Calculated properties

Within PBE+U, Gd8BiSb5 [#82] is found to have a cell length a of 9.386 Å and a unit-cell edge length c of 9.377 Å.
Fe5CoNi4 [C2/m] (+6.75% shear strain between [010] and [001]) was studied in EAM (force field), where its strain energy equals 17.34 meV/atom and its shear stress equals 7.227 GPa.